Formula & Symmetry & System & Method & d(Ta–N) of the most stretched bond at tensile strain ε = 0% [Å] & d(Ta–N) of the most stretched bond at tensile strain ε = 1.2% [Å] & d(Ta–N) of the most stretched bond at tensile strain ε = 3% [Å] & d(Ta–N) of the most stretched bond at tensile strain ε = 6% [Å] & d(Ta–N) of the most stretched bond at tensile strain ε = 9% [Å] & d(Ta–N) of the most stretched bond at tensile strain ε = 12% [Å] \\
\hline
TaN & P-6m2 & WC-type structure, in uniaxial strain normal to (11-20), lateral lattice held & r2SCAN meta-GGA & 2.226 & 2.237 & 2.254 & 2.284 & 2.315 & 2.347 \\